PBEsol+DMFT gives Co2Pt3Mo [P-6m2] a calculated band gap of 0.00 eV.
HSE06+D3 predicts that Pt5S8Se2 [P-3m1] has a calculated smallest direct gap of 1.565 eV.